First-principles data

clinopyroxene MgGeO3 (C2/c)
functional: DFT-r2SCAN
largest eigenvalue of κ$_{lat}$ (r2SCAN, phonon BTE, T = 300 K): 18.05 W m-1 K-1

Cu$_2$MgSnTe$_4$ (I-42m)
functional: DFT-r2SCAN
largest eigenvalue of κ$_{lat}$ (r2SCAN, phonon BTE, T = 300 K): 6.40 W m-1 K-1

Ag$_2$CuAsS$_4$ (Pc), temperature: 300
functional: r2SCAN+rVV10
largest eigenvalue of κ$_{lat}$ (r2SCAN, phonon BTE, T = 300 K): 0.46 W m-1 K-1
isotope-pure κ$_{ph}$ at T = 300 K, averaged over directions (BTE, r2SCAN): 0.42 W m-1 K-1
r2SCAN BTE 4ph share of heat-carrying phonon scattering at T = 300 K: 27.2 %
mean free path above which phonons carry half of the heat at 300 K (Boltzmann transport, r²SCAN): 8.2 nm
a-axis lattice thermal conductivity at 300 K (r2SCAN, phonon BTE): 0.46 W m-1 K-1
b-axis lattice thermal conductivity at 300 K from the Boltzmann transport equation with r2SCAN: 0.34 W m-1 K-1

K$_2$NaInSb$_2$ (Cmce)
functional: r2SCAN+rVV10
largest eigenvalue of κ$_{lat}$ (r2SCAN, phonon BTE, T = 300 K): 1.86 W m-1 K-1
κ$_L$ enhancement of the isotopically pure crystal over natural abundance at 300 K in r2SCAN with van der Waals interactions: 0.24 %

In$_4$Sb$_2$Se$_9$ (P-3c1)
functional: DFT-r2SCAN
largest eigenvalue of κ$_{lat}$ (r2SCAN, phonon BTE, T = 300 K): 0.90 W m-1 K-1

AgZn$_3$InS$_5$ (P1)
functional: DFT-r2SCAN
largest eigenvalue of κ$_{lat}$ (r2SCAN, phonon BTE, T = 300 K): 4.24 W m-1 K-1

CuPt-ordered Ga$_{0.5}$Al$_{0.5}$As
functional: DFT-r2SCAN
largest eigenvalue of κ$_{lat}$ (r2SCAN, phonon BTE, T = 300 K): 46.25 W m-1 K-1
isotope-pure κ$_{ph}$ at T = 300 K, averaged over directions (BTE, r2SCAN): 44.79 W m-1 K-1
r2SCAN BTE 4ph share of heat-carrying phonon scattering at T = 300 K: 10.1 %
mean free path above which phonons carry half of the heat at 300 K (Boltzmann transport, r²SCAN): 189.8 nm
a-axis lattice thermal conductivity at 300 K (r2SCAN, phonon BTE): 46.25 W m-1 K-1
b-axis lattice thermal conductivity at 300 K from the Boltzmann transport equation with r2SCAN: 46.25 W m-1 K-1
experiment: Ga0.5Al0.5As (alloy, F-43m): thermal conductivity = 11 W/(m K) (alloy)

Al10Si2O19 (Pm)
functional: DFT-r2SCAN
largest eigenvalue of κ$_{lat}$ (r2SCAN, phonon BTE, T = 300 K): 35.48 W m-1 K-1